compound  space group  case  theory  remark  result
diamond cubic Si  No. 227  substitutional Ag atom (AgSi), charge +1, spin 1, about Cs symmetry, nucleus: Si with 4 Si at 2.35 to 2.38 Å, 6.75 Å from the atom with the most spin, mean of 2 alike  DFT-HSE06  the ground state is unsure; the isotropic part lacks core polarization  ²⁹Si HFC Axx (principal value of smallest magnitude) -4.67 MHz; ²⁹Si A-tensor principal component of second-largest magnitude -4.91 MHz; ²⁹Si HF tensor principal value Aii (largest in magnitude) -9.58 MHz
clean Ge(001) 2×1  -  reaction H2O(g) → OH* + H* (dissociative adsorption; OH goes to the Ge atom and H to the Sn atom) at the two atoms of one dimer (bare Ge and bare Sn), 2.56 nm² cell  r²SCAN+rVV10  this method missed its lab check on barriers  activation energy from the adsorbed state 1.18 eV; relative energy of the transition state (zero = separated reactants) 0.51 eV; backward reaction barrier 1.38 eV
the reaction O2* → 2 O* on Rh(211) precovered with 1.7 (Cp) per nm²  -  1.78 nm² cell  optB88-vdW//rev-vdW-DF2  the same calculation in rev-vdW-DF2 missed its lab check on clean surfaces' barriers; the search may have missed a lower arrangement of the layer; any barrier to entering the layer is left out  TS energy vs. gas-phase reactant -2.25 eV
an extra Ir atom in amorphous ZrO2  -  charge -1, mean over cells' lowest sites  DFT-r2SCAN  a learned potential made the glass  Bader charge on the Ir atom -0.34 e; N↑ − N↓ 0.0 μB
ligand exchange [In(C5H7O2)(H2O)4]²⁺ + C5H7O2⁻ ⇄ [In(C5H7O2)2(H2O)2]⁺ + 2 H2O in aqueous medium  -  ligand, in any protonation state: acetylacetonate  ωB97M-V/SMD//B3LYP-D4 with no outer waters  this method missed its lab check; the method's mean absolute error on like measurements is 9.3 log units; a structure keeps a stray imaginary mode  log₁₀ K_bind (25 °C) 17.5; standard free energy of reaction (ΔG°_r, 25 °C) -99.9 kJ mol⁻¹
4H-SiC  -  defect pair of As at the Si position and P at the C position (AsSi–PC), on the hexagonal site of C and the quasi-cubic site of Si, net spin 0 μB at charge +2 and 1 μB at charge +1, in a metastable form at charge +2  DFT-r2SCAN  the same atoms are lower as another defect; one charge is never the lowest (negative U); the pair isn't bound at some charges; such barriers missed their lab check, and real ones can be far lower  classical hole trapping barrier from configuration-coordinate potential energy curves, defect charge +1 before capture 0.76 eV
gaseous SnHEt  -  name: ethylhydridotin  binary-encounter-Bethe (BEB) theory on G0W0 levels//ωB97X-D3(BJ)  not checked against measurements  total ionization cross section at an incident electron energy of 10 eV 0.540 Å²; total ionization cross section at an incident electron energy of 12 eV 1.47 Å²; total ionization cross section at an incident electron energy of 15 eV 3.03 Å²; total ionization cross section at an incident electron energy of 20 eV 5.87 Å²; total ionization cross section at an incident electron energy of 30 eV 9.33 Å²; total ionization cross section at an incident electron energy of 50 eV 11.4 Å²
monoclinic HfO2  P21/c  interstitial Mo, in the growth that favours it most, with chemical potentials relative to the elements of 0 eV for Mo  r²SCAN with HSE06 band edges  a lower state may be missing; not checked against measurements  E_f(q = -1, EF = E_VBM) 11.16 eV; E_f(q = -2, EF = E_VBM) 16.39 eV
the reaction AlH3(N(CH3)3)* → AlH2(N(CH3)3)* + H* on Al-terminated Al3Ta(110) precovered with 17.2 Al per nm²  -  1.4 nm² cell  rev-vdW-DF2  this method missed its lab check on clean surfaces' barriers; the clean surface's value is doubtful  TS energy shift, covered minus clean surface, gas-referenced 1.00 eV
amorphous In-Ga-Zn oxide (In:Ga:Zn = 1:4:1)  -  O atom (bonded to 2 Ga and 1 Zn; 3.93 Å from the defect) at interstitial H (charge +1; as a hydroxyl; nearest metals Ga at 2.2 Å, Zn at 2.4 Å, Ga at 2.7 Å, In at 2.8 Å and In at 2.9 Å)  LAK on r²SCAN geometries  such values missed their lab check; a learned potential made the glass  C_Q(¹⁷O) 4.70 MHz
YSi  Cmcm  randomly placed Y atoms on Si sites, 6.2 per 100 lattice sites, or 12% of the Si sites, atoms at rest, averaged over directions  PBEsol + Kubo-Greenwood  -  ρ_res 176 uOhm cm; ρ_res/c (c = defect concentration) 28 μΩ cm per % of sites
bilayer of α-In2Se3-type Ga2Te3 (fourfold side down) in AbBcA AcCbA stacking  -  sites lettered from the bottom, anions in capitals  optB86b-vdW  not checked against measurements; rough, as the gap is nearly or fully closed; a layer's own planes slip at some shifts, so it may keep its form only by symmetry; sensitive to the choice of valence shells  energy relative to the AbBcA BaAcB stacking 110.64 meV per unit cell; interlayer distance between facing atomic planes 4.114 Å
InGaZnO4  No. 10  defect pair of Mg at the Zn position and a Zn-on-Ga antisite defect (MgZn–ZnGa), with its cations ordered, net spin 1 μB at charge 0 and 0 μB at charge -1  HISS + one-dimensional multiphonon theory with HSE06 coupling  from an extrapolated curve; near or past the s-wave limit, so it only shows fast capture; such values missed their lab check badly, and real capture can be far faster  direct multiphonon hole capture cross-section at room temperature, charge state -1 3.4e-13 cm²
α-cristobalite SiO2(101) with 4.9 single silanols per nm²  -  reaction Ge-O-H* + Sn(NMe2)4 → Ge-O-Sn(NMe2)3* + HNMe2 (next cycle's ligand exchange; following O-H* + GeCl4 → O-GeCl3* + HCl and then O-GeCl3* + H2O → O-GeCl2(OH)* + HCl and then O-GeCl2(OH)* + H2O → O-GeCl(OH)2* + HCl and then O-GeCl(OH)2* + H2O → O-Ge(OH)3* + HCl; the grafted Ge is bonded to one O of the surface), 1.63 nm² cell  r²SCAN+rVV10  -  Δμz per cell (z outward, surface after the step minus surface before, any gaseous product removed) 0.59 e Å
HfSiO4  No. 141  defect pair of a Si-on-Hf antisite defect and Ti at the Hf position (SiHf–TiHf), charge -1, spin 1/2, about Cs symmetry, nucleus: Ti with 7 O at 1.97 to 2.21 Å, part of the defect and with the most spin  r²SCAN on HSE06 geometries  transition-metal guests' couplings missed their lab check; the orbital term is left out, and may be large; in a test radical the isotropic part was over 25% off the all-electron value  ⁴⁷Ti anisotropic hyperfine coupling b (A∥ = a + 2b) 15.6 MHz
Ni(dmap)2 adsorbed on Ni/Si-terminated NiSi(111) precovered with 2.6 H per nm²  -  1.54 nm² cell, dmap: 1-dimethylamino-2-propoxide  rev-vdW-DF2  -  shortest interfacial Ni–Si bond, adsorbate Ni to surface Si 2.15 Å; shortest bond between an Ni atom of the adsorbate and an Ni atom of the surface 2.66 Å; shortest interfacial O–Si bond, adsorbate O to surface Si 1.68 Å; longest C–C bond in the adsorbed species 1.54 Å; d_Ni–O of the adsorbed species 2.18 Å; longest carbon-oxygen bond length in the adsorbate 1.46 Å
N on Si's site near the interface of pseudomorphic Si0.75Ge0.25 on Si(001)  -  2.4 Å into the Si from interface 1, at a site bonded to 4 Si, Fermi level at the VBM of Si0.75Ge0.25, against N2 molecules and Si  HISS  one site in one model; not checked against measurements  defect formation energy in charge state +1 1.64 eV; defect formation energy in charge state 0 1.79 eV; defect formation energy in charge state -1 2.70 eV
surface obtained by adding 14.5 Cl atoms per nm² to bare Al(111)  -  recoil ejection of Cl from the surface, kick along the outward normal to the Cl atom, which has 1 Cl-Al bond to the surface and is outermost, 0.83 nm² cell at 0 K, one trajectory after a recoil of 4.307 eV  r²SCAN molecular dynamics  -  ejection angle from the surface normal as the Cl3Al clears the surface 17 deg; in-plane translational energy of Cl3Al on leaving the surface 0.05 eV; kinetic energy of Cl3Al in its center-of-mass frame as it clears the surface 0.77 eV; substrate kinetic energy as Cl3Al escapes from the surface 0.47 eV; Δr_max of the slab atoms as the ejected Cl3Al comes clear 0.45 Å
reaction 2 Ni(PF3)4(g) + 3/2 [Al(N(CH3)2)3]2(g) → Ni2Al3(s) + 8 PF3(g) + 9 CH3NCH2(g) + 9/2 H2(g)  -  -  ωB97M(2) with measured sublimation enthalpies and rev-vdW-DF2's formation energy of the solid  the same calculation in ωB97M-V missed its lab check  reaction enthalpy at 298 K 20.09 eV
unpassivated GaSb(110) surface  -  etch step CH3F(g) → CH3 (on 1 Sb) + F (on 1 Ga) (CH3F breaking its C-F bond), 1.58 nm² cell  r²SCAN+rVV10  not checked against measurements  energy change on adsorption of the intact reactant (negative if bound) -0.40 eV; reaction energy from separated reactants to product -1.39 eV
NH3 adsorbed on Mo(321) precovered with 7.2 Br per nm²  -  1.11 nm² cell  rev-vdW-DF2  -  shortest interfacial N–Mo bond, adsorbate N to surface Mo 2.29 Å; d_N–H of the adsorbed species 1.03 Å
a Ge dangling bond (backed by two Si and one Ge) near the interface of SiO2 on relaxed Si0.5Ge0.5(001)  -  0.9 Å into the Si0.5Ge0.5 from interface 1, total charge 0, reaction: Ge• + HF → Ge-F + H  LC-ωPBE  one path at one site in one model; not checked against measurements  reaction energy from isolated reactants to isolated products 0.91 eV
ordered AlSb0.75As0.25  No. 215  Br at the Sb position (BrSb), an ordered alloy  DFT-HSE06  -  highest thermodynamically stable charge state 2 e; lower end of the stable charge-state range 0.00 e
gas-phase proton-transfer reaction Zr(OH)2F2 + H2O → Zr(OH)3F + HF  -  -  ωB97X-D3(BJ)  -  r_Zr–O (new bond in product 1) 1.92 Å; Mayer bond order between the newly bonded Zr and O atoms in the first product 0.91; Zr Hirshfeld charge (first product) 0.92 e; H-F distance (new bond, second product) 0.93 Å; H-F Mayer BO (bond formed, product 2) 0.97